Computed values

Formula  Symmetry  System  Functional  Remark  Result
C7H5As  Pc, no. 7  -  optB88-vdW  -  computed lowest direct bandgap 2.877 eV
titanium orthosilicate  Cmmm, no. 65  same cell size and shape as GeSiO4  r²SCAN  without LO-TO splitting  highest-frequency Γ mode without LO–TO splitting 959 cm^-1